Simulation summary

| Formula | Space group | Case | Functional | Remark | Result |
|---|---|---|---|---|---|
| zinc-blende GaAs | F-43m | vacancy of Ga next to interstitial H, in its lowest form at each charge | DD-r²SCAN | the spin is unsure | P_min (q = 0), lowest principal value of the elastic dipole tensor Pij (P > 0 for expansion) -4.1 eV; second-largest principal component of the elastic dipole tensor for charge state 0 (positive if the defect expands the lattice) -4.1 eV; largest eigenvalue of the defect force-dipole tensor at charge 0 (positive when the defect expands the lattice) 1.0 eV |
| α-As₂Se₃ | - | Re replacing As, on the 4e site with 3 Se neighbours at a mean 2.43 Å | HSE06 hybrid DFT | - | nearest-neighbour Re–Se distance, charge state +2 2.28 Å; magnitude of the Re displacement from its lattice site for defect charge +2 0.56 Å; nearest-neighbour Re–Se distance, charge state +1 2.37 Å; magnitude of the Re displacement from its lattice site for defect charge +1 0.54 Å; nearest-neighbour Re–Se distance, charge state 0 2.30 Å; magnitude of the Re displacement from its lattice site for defect charge 0 0.73 Å |